Computed values

crystal & symmetry & case & theory & result \\
\hline
Pd₂CuSn & P4/mmm, No. 123 & Pd_{Sn}⁰, 32-atom cell, from the pure elements & PET-OMAD-S (machine-learned potential) & formation energy 0.48 eV \\
ordered Cd₀.₂₅Zn₀.₅Hg₀.₂₅Te & I4̄, No. 82 & - & SevenNet-l3i5 (machine-learned potential) & bulk modulus 39 GPa \\
Ga₂BAs₃ & I4̄m2, No. 119 & V_{Ga}⁰, 54-atom cell & DFT-HSE06 & calculated widest gap near the Fermi level 0.837 eV \\
CaPtSiGe2 & I4mm & (100) surface, 4.4 Å film & DFT (LDA) & density of states within about 0.2 eV of the Fermi level 0.739 states/eV per atom \\
CdSiP2 & I-42d & Ni substituting for Si, 1 in 8 & DFT-r2SCAN & lattice constant a 5.684 Å; lattice constant c 10.44 Å; mean distance from the doped site to its 4 nearest neighbours 2.183 Å; change in volume per atom -0.730 % \\
La₂TiIr₃Si₄ & P4̄m2, No. 115 & V_{Ir}⁰ (5-fold site), 30-atom cell, from the pure elements & DFT-PBEsol & formation energy 2.36 eV \\
SrPt₄B & P6/mmm, No. 191 & - & DFT-PBEsol & density of states within about 0.4 eV of the Fermi level 0.514 states/eV per atom \\
Zr₃VIn₂C₂ & P3m1, No. 156 & (112̄0)-oriented surface, 8.1 Å film & TASK & density of states within about 0.2 eV of the Fermi level 0.494 states/eV per atom \\